Crystal; Symmetry; Method; Remark; Result
HfMnNiZn2Ge4; No. 156; DFT (r2SCAN); -; "largest atomic magnetic moment 4.06 μB; saturation magnetisation μ_0M_s 0.01 T; magnitude of the spin polarisation of the Fermi-level density of states 15 %; energy gain of the FM state over the most stable alternative spin configuration -33 meV per magnetic atom"
NiCr2ZrO6; No. 2; r2SCAN+U+rVV10; -; atomic volume 11 Å3/atom
MgTi2VN4; No. 166; DFT (PBEsol); the magnetic order is undecided; "largest atomic magnetic moment 0.34 μB; saturation magnetisation μ_0M_s 0.00 T; magnitude of the spin polarisation of the Fermi-level density of states 0.00 %; energy gain of the FM state over the most stable alternative spin configuration -2 meV per magnetic atom"
ZnMnN2; No. 1; DFT (r2SCAN); -; magnetization M 0.0 μB per atom
Zn3PtO5; No. 12; DFT (r2SCAN); -; "mass density 8.07 g/cm^3; energy relative to the most stable decomposition products 89 meV/atom; cohesive energy (E_coh) 3.93 eV per atom"
BiCo2MoO4NF2; I4mm; r2SCAN+rVV10; -; atomic volume 12 Å3/atom
FeNb3Se8; No. 164; r2SCAN+rVV10; -; "largest atomic magnetic moment 3.49 μB; saturation magnetisation μ_0M_s 0.00 T; magnitude of the spin polarisation of the Fermi-level density of states 0.00 %; energy gain of the FM state over the most stable alternative spin configuration -33.5 meV per magnetic atom"
Ag4P3; R32; r2SCAN+rVV10; -; E_f 0.2 eV per atom